{"formula": "Rb3CoF6", "sg": "Immm", "xc": "r²SCAN+U", "relative mass loss Δm/m0 for the first F2 release step [%]": 4.4}
{"formula": "tetragonal CaAg2ZrF8 (calcium silver zirconium fluoride)", "sg": "I-4", "xc": "DFT (r2SCAN)", "relative mass loss Δm/m0 for the first F2 release step [%]": 2.3}
{"formula": "KMgNiF7", "sg": "Imma", "xc": "DFT (r2SCAN)", "relative mass loss Δm/m0 for the first F2 release step [%]": 3.7}